{"compound": "Zn4IrNi7", "space_group": "P-1, triclinic", "system": "Mössbauer hyperfine parameters of 193Ir", "method": "r2SCAN", "Ir quadrupole splitting [mm/s]": 1.65, "principal EFG component Vzz at the Ir site [×10²¹ V/m²]": 10.6, "asymmetry parameter η of the Ir EFG tensor": 0.30}
{"compound": "HgCuAgSiS4", "space_group": "I-4, tetragonal", "system": "p-type conduction", "method": "HSE06 with spin–orbit coupling", "Seebeck coefficient at 300 K and a carrier concentration of 1e+18 cm⁻³ [μV/K]": 635, "Seebeck coefficient at 300 K and a carrier concentration of 1e+19 cm⁻³ [μV/K]": 439, "Seebeck coefficient at 300 K and a carrier concentration of 1e+20 cm⁻³ [μV/K]": 262, "Seebeck coefficient at 300 K and a carrier concentration of 1e+21 cm⁻³ [μV/K]": 121}
{"compound": "Pd8AuGe2", "space_group": "Immm", "method": "r2SCAN", "principal EFG component Vzz at the Au site [×10²¹ V/m²]": 2.97, "asymmetry parameter η of the Au EFG tensor": 0.12, "unsigned quadrupole coupling constant (QCC) of Au [MHz]": 39.3, "max. NQR freq. (Au) [MHz]": 19.7}
{"compound": "HgNa2KF8", "space_group": "P2/m, monoclinic", "method": "HSE06", "size of the largest magnetic moment inside any mercury atomic sphere [μ_B]": 0.60, "size of the largest magnetic moment inside any fluorine atomic sphere [μ_B]": 0.48}
{"compound": "Fe5Mn3", "space_group": "Cmmm, orthorhombic", "method": "r²SCAN with spin–orbit coupling", "magnetocrystalline anisotropy constant [MJ/m³]": 0.013, "magnetic anisotropy energy (MAE) [meV per magnetic atom]": 0.0010}
{"compound": "tantalum nickel sulfide", "space_group": "Cmcm, orthorhombic", "method": "HSE06 with spin–orbit coupling", "a-axis Seebeck coefficient αa (undoped, T = 600 K) [μV/K]": 1}
{"compound": "Mn3V5", "space_group": "P4/mmm, tetragonal", "method": "r²SCAN with spin–orbit coupling", "magnetocrystalline anisotropy constant [MJ/m³]": -0.046, "magnetic anisotropy energy (MAE) [meV per magnetic atom]": -0.0036}
{"compound": "Bi4Te5S", "space_group": "Cm, monoclinic", "system": "n-type carriers", "method": "r²SCAN with spin–orbit coupling", "remark": "The undoped crystal's own electrons and holes change the coefficient by 10 μV/K or more up to 10¹⁹ per cm³ at 300 K, up to 10¹⁹ at 600 K and up to 10²⁰ at 900 K, and the second set's often at heavier doping and lower temperature too. Those values hang on the gap, and on giving electrons and holes the same relaxation time. r2SCAN usually makes a gap too narrow. HSE06 gives these bands a gap of 0.04 eV", "maximum PF/τ at 900 K [×10¹⁰ W/(m K² s)]": 16}
{"compound": "β-Al2TiO5", "space_group": "Cmcm", "system": "Co on Ti's site", "method": "r²SCAN with HSE06 band edges", "unpaired-electron count n_unp at a net charge of +3": 2}
{"compound": "film of CoAsS(010) (Pca21) on AlGaAs2(001) (P-4m2) [zincblende (100)]", "method": "r²SCAN+rVV10", "interfacial work of separation [J/m²]": 1.42}
{"compound": "In3Pt12Fe", "space_group": "P4/mmm, tetragonal", "method": "r²SCAN with spin–orbit coupling", "magnetocrystalline anisotropy constant [MJ/m³]": -1.07, "magnetic anisotropy energy (MAE) [meV per magnetic atom]": -1.7}
{"compound": "BeSiSb2", "space_group": "I-42d, tetragonal", "method": "r²SCAN+rVV10 and r²SCAN", "polaronic electron mass [mₑ]": 0.36}
{"compound": "orthorhombic silver gallium sulfide", "system": "interstitial gallium", "method": "r²SCAN with HSE06 band edges", "(3+/+) charge transition level above the VBM [eV]": 0.82, "(3+/+) charge transition level below the CBM [eV]": 1.56}
{"compound": "low-cristobalite aluminum phosphate", "space_group": "C2221, orthorhombic", "method": "r2SCAN", "per-axis rms displacement of Al atoms from equilibrium at 0 K [Å]": 0.048, "per-axis rms displacement of P atoms from equilibrium at 0 K [Å]": 0.044, "per-axis rms displacement of O atoms from equilibrium at 0 K [Å]": 0.066}
{"compound": "Bi(01-12)/monolayer PbI2 junction", "method": "r²SCAN+rVV10", "equilibrium interlayer distance deq [Å]": 3.594}
{"compound": "PdIr2YB", "space_group": "P4/mmm, tetragonal", "system": "Mössbauer hyperfine parameters of 193Ir", "method": "r2SCAN", "Ir quadrupole splitting [mm/s]": 3.17, "principal EFG component Vzz at the Ir site [×10²¹ V/m²]": 18.4, "asymmetry parameter η of the Ir EFG tensor": 0.88}
{"compound": "Al4FeSc2Si2", "space_group": "I4/mmm, tetragonal", "method": "r²SCAN with spin–orbit coupling", "Fe orbital magnetic moment (spin quantization axis along [110]) [μ_B]": 0.030, "Fe orbital magnetic moment (spin quantization axis along [1 −1 0]) [μ_B]": 0.029}
{"compound": "YAlO3(001) (Pnma)/Bi2Se3O10(100) (C2/c) heterojunction", "method": "r²SCAN+rVV10 with HSE06 band edges", "remark": "this method missed its lab check", "ΔEv (YAlO3 relative to Bi2Se3O10) [eV]": 0.23, "ΔEc (YAlO3 relative to Bi2Se3O10) [eV]": 3.14}
{"compound": "wurtz-stannite MgCu2SiSe4", "system": "neutral silicon vacancy, Si-rich limit", "method": "r2SCAN", "remark": "ends as Cu on Si's site beside a vacancy of Cu", "formation energy E_f [eV]": 2.3}
{"compound": "PtNi2", "space_group": "I41/amd, tetragonal", "method": "r²SCAN with spin–orbit coupling", "platinum orbital moment m_orb for S ∥ c [μ_B]": 0.113, "Pt orbital magnetic moment (spin quantization axis along [110]) [μ_B]": 0.106}
{"compound": "CuPt2Pd6", "space_group": "C2/m, monoclinic", "method": "r2SCAN", "principal EFG component Vzz at the Pt site [×10²¹ V/m²]": -1.95, "asymmetry parameter η of the Pt EFG tensor": 0.26}
{"compound": "body-centered cubic lithium", "method": "rVV10", "shear modulus of a randomly oriented polycrystal [GPa]": 4.45, "Young's modulus of a randomly oriented polycrystal [GPa]": 12.1, "isotropic Poisson ratio ν": 0.360, "C11 [GPa]": 15.4, "C12 [GPa]": 13.9, "C13 [GPa]": 13.9, "experiment": "shear modulus 4.3 GPa (bcc), Young's modulus 11.7 GPa (bcc), Poisson's ratio 0.36 (bcc), C11 13.5 GPa (bcc, 298 K), C12 11.44 GPa (bcc, single crystal, 298 K)"}
{"compound": "Nb2Ba2O7", "space_group": "Cmc21, orthorhombic", "system": "lanthanum-on-barium substitution, lattice site 4a (0 0.2 0.43), growth environment most favourable for its incorporation", "method": "r²SCAN with HSE06 band edges", "remark": "further charges may be stable", "defect formation energy at mid-gap [eV]": -1.52}
{"compound": "TiMg3BaN4", "space_group": "Cm, monoclinic", "system": "potassium-on-barium substitution, at the allowed chemical potentials that minimize its formation energy", "method": "r²SCAN with HSE06 band edges", "remark": "further charges may be stable", "defect formation energy at mid-gap [eV]": 0.88}